An O atom (in HO2; bonded to H and O, and to Hf of the surface; donating an H bond to O) of reacted H2O2 (split into HO2 (on Hf) and H (on O)) on clean m-HfO2(001) (surface coverage 0.95 nm⁻²) was studied in PBEsol ΔSCF on r2SCAN+rVV10 geometries (remark: its lab check passed, but had no case like this; the surface is metastable, as it has a lower form; other products may be lower; less sure, as electrons probably drifted into a level that the hole pulls down), where its O 1s BE (vs. E_vac of the adsorbate-free surface, one-point calibration to experiment) equals 539.20 eV and its O 1s CLS relative to the substrate component equals 3.02 eV.
Within HSE06 ΔSCF on r2SCAN+rVV10 geometries, a surface O atom (bonded to H and 3 Al; donating an H bond to O; 0.1 Å above the adsorbate-free surface's top heavy atom) beside reacted acetylacetone (enol) (split into C5H7O2 (on Al) and H (on O)) on bare alpha-Al2O3 (1-102) (surface coverage 0.82 nm⁻²) (remark: other products may be lower) is found to have an O 1s BE (vs. E_vac of the adsorbate-free surface, one-point calibration to experiment) of 537.91 eV and an O 1s CLS relative to the substrate component of 2.01 eV.
Within PBEsol ΔSCF on r2SCAN+rVV10 geometries, a surface O atom (bonded to H and Zn, and to Zr of the adsorbate; donating an H bond to O; 0.6 Å above the adsorbate-free surface's top heavy atom) beside the adsorbed product of the step O-H* + ZrCp(NMe2)3 → O-Zr(C5H5)(NMe2)2* + HNMe2 on hydroxylated wurtzite ZnO(0001) (5.6 bridging OH/nm²) (surface coverage 0.92 nm⁻²) (remark: its lab check passed, but had no case like this; the slab has an unscreened polarization field; the slab's own field lowers the top's lines by roughly 0.2 eV against the substrate's; the product may have lower forms) is found to have an O 1s BE (vs. E_vac of the adsorbate-free surface, one-point calibration to experiment) of 533.87 eV and an O 1s CLS relative to the substrate component of 0.34 eV.
Within PBEsol ΔSCF on r2SCAN+rVV10 geometries, an O atom (bonded to H and C, and to Zr of the surface; donating an H bond to O) of intact adsorbed CF3COOH on bare monoclinic ZrO2(-111) (coverage 0.75 per nm²) (remark: its lab check passed, but had no case like this; at best metastable, as a reacted form is lower; a bond of the surface opens) is found to have an O 1s BE (vs. E_vac of the adsorbate-free surface, one-point calibration to experiment) of 537.95 eV and an O 1s CLS relative to the substrate component of 2.61 eV.
Within PBEsol ΔSCF on r2SCAN+rVV10 geometries, an O atom (bonded to 3 Pt of the surface) of reacted N2O (split into N2 (on Pt) and O (on Pt)) on pristine platinum (111) substrate (surface coverage 0.94 nm⁻²) (remark: other products may be lower) is found to have a BE(O 1s) relative to the Fermi edge with single-line experimental calibration of 530.31 eV.
An added O atom (bonded to 5 Ti at 2.07 to 2.31 Å; in the electrode's outer plane) at O on N's site (in the electrode's outer plane) in a stack of TiN(001)/monoclinic ZrO2(010)/TiN(001) capacitor with excess oxygen (5.5 atoms/nm²) was studied in r2SCAN ΔSCF (remark: atoms' shifts narrowly missed their lab check; one small model of the interface; the oxide's binding energies are probably too high), where its O 1s XPS peak position in binding energy (EF = 0, calibrated to one measured peak) equals 530.53 eV.
An O atom (in C2H6O2Sb; bonded to H and Sb; accepting an H bond from O, donating an H bond to O) of the adsorbed product of the step O-Sb(OEt)2* + H2O → O-Sb(OH)(OEt)* + EtOH (earlier: Sb(OEt)3 binds at O-H and loses OEt as EtOH) on α-cristobalite SiO2(101) with 4.9 single silanols per nm² (coverage 0.61 per nm²) was studied in r2SCAN ΔSCF on r2SCAN+rVV10 geometries (remark: its lab check passed, but had no case like this; the product may have lower forms; less sure, as electrons probably drifted into a level that the hole pulls down), where its O 1s BE (vs. E_vac of the adsorbate-free surface, one-point calibration to experiment) equals 537.80 eV, its O 1s CLS relative to the substrate component equals -0.17 eV and its screening component of the substrate-referenced oxygen 1s binding-energy shift equals -0.32 eV.
Within PBEsol ΔSCF on r2SCAN+rVV10 geometries, a surface O atom (bonded to H and 3 In; 0.8 Å below the adsorbate-free surface's top heavy atom) beside reacted acetic acid (split into C2H3O2 (on In) and H (on O)) on In2O3(111) (bixbyite, hydroxylated, bridging OH: 3.4 nm⁻²) (surface coverage 0.56 nm⁻²) (remark: other products may be lower) is found to have an O 1s BE (vs. E_vac of the adsorbate-free surface, one-point calibration to experiment) of 536.54 eV and an O 1s CLS relative to the substrate component of 2.49 eV.
An O atom (in OH; bonded to H, and to 3 La of the surface; donating an H bond to O) of reacted H2O2 (split into 2 × OH (on La)) on bare hexagonal La2O3(0001) surface (surface coverage 0.83 nm⁻²) was studied in r2SCAN ΔSCF on r2SCAN+rVV10 geometries (remark: its lab check passed, but had no case like this; other products may be lower; a little less sure, as it converged slowly), where its O 1s BE (vs. E_vac of the adsorbate-free surface, one-point calibration to experiment) equals 535.13 eV.
Within r2SCAN ΔSCF on r2SCAN+rVV10 geometries, a surface O atom (bonded to N of the adsorbate; 2.6 Å above the adsorbate-free surface's top heavy atom) beside reacted NF3 (split into NO (with O from the slab, with no bond to the surface) and 3 × F (on Cu)) on clean Cu2O(111) slab (surface coverage 0.81 nm⁻²) (remark: its lab check passed, but had no case like this; another termination may be more stable; the surface is metastable, as it has a lower form; includes a rearrangement of the slab; other products may be lower; less sure, as electrons probably drifted into a level that the hole pulls down; functionals disagree widely) is found to have an O 1s BE (vs. E_vac of the adsorbate-free surface, one-point calibration to experiment) of 539.84 eV, an O 1s CLS relative to the substrate component of 4.11 eV and a screening component of the substrate-referenced oxygen 1s binding-energy shift of -0.79 eV.
An O atom (bonded to O, and to P of the surface) of intact adsorbed O2 on clean InP(110) slab (surface coverage 0.68 nm⁻²) was studied in HSE06 ΔSCF on r2SCAN+rVV10 geometries (remark: its lab check passed, but had no case like this; a bond of the surface opens; less sure, as electrons probably drifted into a level that the hole pulls down), where its O 1s BE (vs. E_vac of the adsorbate-free surface, one-point calibration to experiment) equals 537.11 eV.
Within PBEsol ΔSCF on r2SCAN+rVV10 geometries, a surface O atom (bonded to 2 H and Ta; donating an H bond to Cl, donating an H bond to O; 1.1 Å below the adsorbate-free surface's top heavy atom) beside reacted SiMe3Cl (split into C3H9Si (on O) and Cl (with no bond to the surface)) on amorphous Ta2O5 with 4.7 OH groups/nm² (surface coverage 0.79 nm⁻²) (remark: its lab check passed, but had no case like this; one small patch, and a learned potential made the glass; the surface is metastable, as it has a lower form; other products may be lower) is found to have an O 1s BE (vs. E_vac of the adsorbate-free surface, one-point calibration to experiment) of 537.44 eV and an O 1s CLS relative to the substrate component of 2.10 eV.